Simulation summary

crystal; system; functional; remark; minimum pseudocubic lattice parameter [angstrom]; intermediate-length cell edge in the pseudocubic setting [angstrom]; pseudocubic long-axis length [angstrom]
HfO2 with the monoclinic P21/c structure and 6.25% cationic substitution by Si; on a (001) polar-phase template at +1% epitaxial strain, in its own energetically favored orientation, one Hf30Si2O64 quasirandom configuration; PBEsol; not checked against measurements; 5.038; 5.129; 5.317
tetragonal P42/nmc phase of Hf0.5Zr0.5O2 with W substituting on 6.25% of the cation sublattice, charge-balanced by vacancies on 3.12% of the cation sites; cell and ions relaxed to zero stress, single Zr15Hf14W2O64 SQS cell; r2SCAN+rVV10; "not checked against measurements; the tetragonal cell is distorted, and is tetragonal only on average"; 5.069; 5.078; 5.216
Hf0.5Zr0.5O2 with the monoclinic P21/c structure and 6.25% cationic substitution by Ti; on a (001) polar-phase template at -1% epitaxial strain, in its own energetically favored orientation, one Hf15Zr15Ti2O64 quasirandom configuration; PBEsol; not checked against measurements; 4.964; 5.181; 5.294
antipolar Pbca-HfO2 with 12.5% of the host cations replaced by gallium and 12.5% by tantalum; cell and ions relaxed to zero stress, single Hf24Ga4Ta4O64 SQS cell; r2SCAN+rVV10; not checked against measurements; 4.945; 5.011; 5.168